{"compound": "alpha-Al₂O₃", "system": "Mo replacing Al (MoAl), charge +3, atom: Mo with 6 O at 1.83 to 1.99 Å, part of the defect", "method": "r2SCAN ΔSCF", "remark": "such values missed their lab check, which had only other elements; less sure, as charge may have moved towards the hole", "Mo 3d core-level shift with respect to the molybdenum interstitial in the 0 charge state [eV]": 10.11, "Mo 3d XPS shift due to final-state effects (referenced to interstitial molybdenum in the 0 charge state) [eV]": -0.90}
{"compound": "h-BN on monolayer MoS2", "system": "Mo atom (bonded to 6 S at 2.39 Å; 3.1 Å into the monolayer MoS2 from the interface) in a stack", "method": "r2SCAN ΔSCF on HSE06+D3(BJ) geometries", "remark": "atoms' shifts narrowly missed their lab check; one small model of the interface", "core-level Mo 3d binding-energy shift (relative to the mean line inside the monolayer MoS2) [eV]": 0.00}
{"compound": "2H-MoS₂", "space_group": "P6₃/mmc, hexagonal", "system": "F replacing S (FS), 2H polytype, at the measured lattice, charge -1, atom: Mo with 5 S at 2.34 to 2.40 Å and 1 F at 2.88 Å, 2.9 Å from the defect", "method": "HSE06 ΔSCF on r2SCAN geometries", "remark": "such values missed their lab check, which had only other elements", "Mo 3d XPS chemical shift relative to the defect-free host [eV]": -1.47}
{"compound": "amorphous SiO2 on monolayer MoS2", "system": "Mo atom (bonded to 6 S at 2.38 to 2.39 Å; 3.1 Å into the monolayer MoS2 from the interface) in a stack", "method": "PBEsol ΔSCF on HSE06+D3(BJ) geometries", "remark": "atoms' shifts narrowly missed their lab check; one small model of the interface", "core-level Mo 3d binding-energy shift (relative to the mean line inside the monolayer MoS2) [eV]": 0.00, "initial-state part of the Mo 3d shift (relative to the mean line inside the monolayer MoS2) [eV]": 0.00, "final-state (screening) part of the Mo 3d shift (relative to the mean line inside the monolayer MoS2) [eV]": 0.00}